With GW (G₀W₀@r²SCAN), we obtain for HgPbBaO2Br2 (Cm, #8) a calculated bandgap of 4.13 eV. Calculations on Bi2CN2O2 (P-3m1, #164) (biaxially strained by -1.2% in the (10-10) plane) with DFT (PBEsol) yield a calculated bandgap of 1.87 eV. Calculations on PdO2F2 (P-1, #2) (biaxially strained by +2.4% in the (100) plane) with HSE06+D3(BJ) yield a calculated bandgap of 2.08 eV. Calculations on ScGaIn4P6 (Pmm2, #25) with hybrid DFT (HSE06) yield a calculated bandgap of 1.84 eV. Calculations on TiLa3O (Pm-3m, #221) with hybrid DFT (HSE06) yield a calculated bandgap of 0.00 eV. Calculations on HfZnCuLiS4 (P222, #16) (under uniaxial strain of -1% in the [010] direction) with DFT (PBEsol) yield a calculated bandgap of 1.29 eV. Calculations on NbTiSc2Ge2 (P-4m2, #115) with DFT (r2SCAN) yield a calculated bandgap of 0.00 eV. With hybrid DFT (HSE06), we obtain for Ba2PtCu (P21/m) a calculated bandgap of 0.00 eV. Calculations on Sn2NbS2Se4 (C2/m, #12) with PBEsol+DMFT yield a calculated bandgap of 0.00 eV. With hybrid DFT (HSE06), we obtain for FeNb3Zr (R3m, #160) a calculated bandgap of 0.00 eV. With hybrid DFT (HSE06), we obtain for SmIn2O4Cl (P4/mmm) a calculated bandgap of 0.00 eV. Calculations on Co3NiSi8 (Cmmm, #65) (biaxially strained by -2.4% in the (001) plane, cell otherwise fixed) with DFT-LDA yield a calculated bandgap of 0.00 eV. Calculations on wurtzite BP with PBE0-1/3 yield a calculated bandgap of 2.88 eV. As measured, BP (sphalerite) has a band gap of 2.1 eV (298 K, approximate). With hybrid DFT (HSE06), we obtain for Ga2NbV2 (P4/mbm, #127) (under uniaxial strain of -0.8% in the [110] direction) a calculated bandgap of 0.00 eV. With DFT (PBEsol), we obtain for TlHgCsCl6 (P312, #149) (under uniaxial strain of +1% in the [11-20] direction) a calculated bandgap of 2.07 eV. With DFT (r2SCAN), we obtain for Ga5As2Sb3 (I-4m2, #119) (under uniaxial strain of +0.8% in the [110] direction) a calculated bandgap of 0.33 eV.